Simulation summary

| crystal | symmetry | theory | hole effective mass (harmonic mean over directions) [m_0] |
|---|---|---|---|
| CaZn3SeTe3 | R3m | DFT (PBEsol) | 0.342 |